Simulation summary

Formula  Symmetry  Case  Functional  Calculated direct band gap [eV]  measured
smithsonite (ZnCO$_{3}$)  R$\bar{3}$c  -  HSE06@PBE  6.853  -
rhombohedral ZnGeN$_{2}$  R$\bar{3}$m  -  DSH  2.614  ZnGeN2 (Pna21): band gap 3.3 eV (approximate value)
half-Heusler LuNiSb  F-43m  at 4 GPa  DFT-HSE06  1.609  -
CrSnO4  P213  on the lattice of WSnO4  DFT-HSE06  3.354  -
LuHfTaO6  P42nm  -  DD-r2SCANH  6.009  -
hexagonal ScAlCO  P6$_{3}$mc  [1$\bar{1}$00] axis strained uniaxially by -0.8%  WC  2.262  -
rhombohedral As$_{2}$S$_{2}$Se  R3m  in the Sb$_{2}$S$_{2}$Se lattice  LDA (VWN)  0.498  -
monoclinic Cu$_{2}$HfSe$_{3}$  P2$_{1}$/m  -  M06-SX  1.556  -